With r2SCAN, we obtain for neutral V$_{\mathrm{Nb}}$ in NbSbTa$_{2}$ (P4$_{2}$/mmc, tetragonal) (pure-element reservoirs, 32-atom supercell) an E$_{f}$ of 2.77 eV.
Calculations on a neutral Pd vacancy (site 3 of 3) in Ca2Pd4AlGe3 (P-4m2) (30-atom cell, from the pure elements) with PET-OMat-S (machine-learned potential) yield an E$_{f}$ of 1.73 eV.
With PBEsol, we obtain for neutral V$_{\mathrm{Ge}}$ (site 7 of 11) in ordered Ge$_{2.75}$Si$_{0.25}$C (Pm, monoclinic) (pure-element reservoirs, 48-atom supercell) (remark: doubtful) an E$_{f}$ of -0.09 eV.
Calculations on neutral V$_{\mathrm{Mo}}$ (site 1 of 2) in Mo$_{2}$NbS$_{8}$Ta (Pmm2, orthorhombic) (pure-element reservoirs, 24-atom supercell) with r2SCAN+D3(BJ) yield an E$_{f}$ of 6.98 eV.
Calculations on neutral V$_{\mathrm{Sr}}$ in Pd$_{6}$SrTi (P4/mmm, tetragonal) (pure-element reservoirs, 32-atom supercell) with PBEsol yield an E$_{f}$ of 3.22 eV.
Calculations on a neutral Mg-on-Cu antisite in MgIrCu2 (P4/mmm) (32-atom cell, from the pure elements) with PBEsol yield an E$_{f}$ of -0.15 eV.
Calculations on a neutral Pt vacancy (site 2 of 2) in RuPt4NiGe4 (Amm2) (30-atom cell, from the pure elements) with r2SCAN yield an E$_{f}$ of 1.23 eV.
Calculations on neutral N$_{\mathrm{i}}$ in CCrN$_{2}$Ti$_{2}$ (Immm, orthorhombic) (pure-element reservoirs, 30-atom supercell) with r2SCAN yield an E$_{f}$ of 3.66 eV.
With PBEsol, we obtain for neutral V$_{\mathrm{Ir}}$ (4-fold site) in Ca$_{2}$Ge$_{4}$Ir$_{3}$Pd (P$\bar{4}$m2, tetragonal) (pure-element reservoirs, 30-atom supercell) an E$_{f}$ of 1.33 eV.
With r2SCAN+D3(BJ), we obtain for neutral C$_{\mathrm{i}}$ in Au$_{6}$Cu (P4/mmm, tetragonal) (Cu-rich case, periodic cell with 28 atoms) (remark: doubtful) an E$_{f}$ of 3.62 eV.
With PET-MAD-S 1.6 (machine-learned potential), we obtain for a neutral S-on-Se antisite in Sn2SSe (R3m) (28-atom cell, from the pure elements) (remark: doubtful: it includes the strain energy of another functional's geometry) an E$_{f}$ of -0.03 eV.
Calculations on a neutral Ir vacancy (7-fold site) in Y3Ir7Ni2 (C2/m) (36-atom cell, from the pure elements) with r2SCAN+SOC (remark: doubtful: it includes the strain energy of another functional's geometry) yield an E$_{f}$ of 2.10 eV.
With PET-OMat-S+D3(BJ) (machine-learned potential), we obtain for neutral V$_{\mathrm{Al}}$ (site 2 of 2) in Al$_{2}$N$_{8}$Sn$_{3}$Zn$_{3}$ (P$\bar{4}$, tetragonal) (pure-element reservoirs, 32-atom supercell) (remark: doubtful: the cell, or its vacuum, may be too small for this result) an E$_{f}$ of 8.20 eV.
With PBEsol, we obtain for a neutral Sn interstitial in BaPdSn (P213) (24-atom cell, from the pure elements) an E$_{f}$ of 0.92 eV.
With SevenNet-l3i5 (machine-learned potential), we obtain for a neutral Pt vacancy (site 3 of 4) in ZrTi2Pt9 (P4/mmm) (24-atom cell, from the pure elements) an E$_{f}$ of 1.94 eV.
Calculations on neutral antisite vanadium on the Ag sublattice in AgK$_{2}$S$_{4}$V (C2/c, monoclinic) (pure-element reservoirs, 32-atom supercell) with PBEsol (remark: doubtful: it relaxed to a cell whose proportions differ from the given one's by over 8%) yield an E$_{f}$ of -1.30 eV.